r2SCAN+rVV10 gives Sc₂₈InAs₁₈Te₁₄ (#164) (spin polarization neglected) a volume of 24.5 Å³ per atom.
PBE0 predicts that Sr2HfO4 (P42/ncm) has a volume of 15.2 Å³ per atom.
r²SCAN predicts that Pd₂GaSn₃ (#166) has a volume of 21.4 Å³ per atom.
HSE06 predicts that NaCuMgSnS₄ (#7) has a volume of 23.5 Å³ per atom.
r²SCAN gives Nb5WOs2 (P3121) a volume of 16.8 Å³ per atom.
r²SCAN gives AgAu₂Al₃O₆ (#63) a volume of 11.1 Å³ per atom.
r2SCAN+rVV10 gives CsYO₂ (#194) a volume of 18.2 Å³ per atom.
HSEsol predicts that Mg₁₃GeTe₇Se₇ (#146) has a volume of 29.5 Å³ per atom.
r2SCAN+rVV10 gives Zr₂VW₂ReO₁₆ (#2) a volume of 12.7 Å³ per atom.
r²SCAN gives Na₄CuCl₅ (#12) a volume of 22.4 Å³ per atom.
r²SCAN predicts that CsBa11La4Au24Zn8 (P6/mmm) has a volume of 27.3 Å³ per atom.
r2SCAN+U predicts that CrNbMo₂O₁₀ (#85) has a volume of 13.1 Å³ per atom.
r²SCAN predicts that Hf2Bi (P4/nmm) has a volume of 24.9 Å³ per atom.
r²SCAN predicts that Sr₂ZnHfO₅ (#46) has a volume of 14.5 Å³ per atom.
HSEsol predicts that pyrochlore lanthanum hafnium oxide has a volume of 13.8 Å³ per atom.
r2SCAN+rVV10 gives NaSbN₂ (#122) a volume of 15.2 Å³ per atom.
r²SCAN predicts that ZrWTeO₈ (#1) has a volume of 12.2 Å³ per atom.
r²SCAN predicts that TiGeF6 (P1) has a volume of 14.5 Å³ per atom.
r²SCAN predicts that Mg₅Zn₃O₈ (#139) has a volume of 9.5 Å³ per atom.
r2SCAN+U gives Li3BiNi2O6 (Fddd) a volume of 9.8 Å³ per atom.
r2SCAN+rVV10 gives LiBaMg2MnO4(PO4)2 (P-3) a volume of 12.0 Å³ per atom.
r²SCAN predicts that ZnSc3GaAl2O10 (Cm) has a volume of 10.7 Å³ per atom.
r²SCAN predicts that Ba₂Pd (#164) has a volume of 46.7 Å³ per atom.
r2SCAN+rVV10 predicts that Cu₂Ge₂Se₃ (#199) has a volume of 23.3 Å³ per atom.